Calculated properties

Formula & Method & Dipole moment [D] & HOMO energy [eV] & Computed HOMO-LUMO gap [eV] & Zero-point energy [kJ/mol] & Standard entropy at 298 K [J/(mol K)] & Harmonic wavenumber of the strongest infrared band [cm-1] \\
\hline
gaseous [Zr(NEtMe)4]2 & PBE0-D3(BJ) & 0.00 & -5.24 & 4.95 & 2319.6 & 1144 & 2963 \\
gaseous SiMe2Cl2 & PBE0-D3(BJ) & 2.41 & -8.64 & 8.30 & 203.6 & 359 & 836 \\